Computed values

(2×1)-reconstructed Ge(100) surface with one SH/H pair on every dimer and all SH on the same side of the row, etch step (*Ge)2(*GeH)Ge(SH) + HF(g) → (*Ge)2(*GeH)GeF + H2S(g) (HF replacing SH), Ge site (starting bonds S 2.27, Ge 2.45, Ge 2.46, Ge 2.51 Å) whose 2.27 Å bond is broken, cell area 1.28 nm² by RPBE//r2SCAN+rVV10 (remark: r2SCAN+rVV10 missed its lab check on barriers) => activation barrier (from the adsorbed state) 1.20 eV, transition-state energy (relative to the separated reactants) 1.03 eV, reverse barrier (from the adsorbed products) 0.73 eV
α-cristobalite SiO₂(101) surface with a single-silanol density of 4.9 nm⁻², reaction O-WCl4* + BEt3 → O-WEtCl3* + BEt2Cl (ligand swap with a co-reactant; following O-H* + WCl5 → O-WCl4* + HCl; the grafted W is bonded to one O and one OH of the surface), 1.63 nm² surface cell by HSE06-D3(BJ)//r2SCAN+rVV10 with a ωB97M-V cluster correction (remark: not checked against measurements; the reference surface relaxed to a lower form) => activation barrier (from the adsorbed state) 1.12 eV, transition-state energy (relative to the separated reactants) 0.46 eV, reverse barrier (from the adsorbed products) 0.74 eV, overall barrier (largest rise from any state to a later one, desorption included) 1.12 eV
dimerized Si(100)-(2×1) with one terminal Si-Cl bond per dimer atom, etch step FNO(g) → F (held as an anion, near the surface but with no covalent bond to it) + NO (near the surface, with no covalent bond to it), with none of the surface's bonds parted, where the NO is held as a cation (the first reaction of FNO near the Si-Si back bond of (*Si)2(*SiCl)SiCl), 1.18 nm² surface cell by HSE06-D3(BJ)//r2SCAN+rVV10 with a ωB97M-V cluster correction (remark: r2SCAN+rVV10 missed its lab check on barriers; a lower path may exist; another bond may react more easily; the saddle may be that of another motion) => activation barrier (from the adsorbed state) 0.03 eV, transition-state energy (relative to the separated reactants) 0.00 eV, reverse barrier 0.02 eV, overall barrier (largest rise from any state to a later one) 0.03 eV
amorphous Si₃N₄ slab bearing 4.3 NH₂ and 4.3 NH per square nanometer of surface, etch step (*N)3Si(NH2) + HF(g) + NH3(g) → (*N)3SiF + NH3(g) + NH3(g) (HF replacing NH2, with NH3 as the proton's relay), initial d(Si-N) = 1.73, 1.73, 1.79, 1.79 Å at the reacting Si, 1.73 Å bond broken, cell area 1.16 nm² by rev-vdW-DF2//r2SCAN+rVV10 (remark: r2SCAN+rVV10 missed its lab check on barriers; a proton is already shared or passed in the adsorbed state; its edge-sharing tetrahedra may be unusually reactive; one patch of a glass that a learned potential made; one site of one small amorphous model; the surface is metastable, as it has a lower form) => activation barrier (from the adsorbed state) 1.06 eV, overall barrier (largest rise from any state to a later one, desorption included) 1.06 eV